DFT results

According to DFT (r2SCAN), an O atom (bonded to 1 In, 1 Ga and 2 Zn; 3.46 Å from the defect) at interstitial H (charge -1; as H on metal; nearest metals Zn at 1.8 Å, Ga at 1.8 Å, In at 2.1 Å, In at 2.7 Å and Zn at 3.1 Å) in a-InGaZnO4 (remark: not checked against measurements; a learned potential made the glass; usually not the lowest form at this charge; without the cell's charged background, about 0.2 eV higher per unit of positive charge; with the core hole its sign may differ) has an initial-state O 1s binding-energy shift (relative to its element's mean in the defect-free film) of 0.61 eV and an initial-state O 1s binding-energy shift (relative to the same atom without the defect) of 0.07 eV.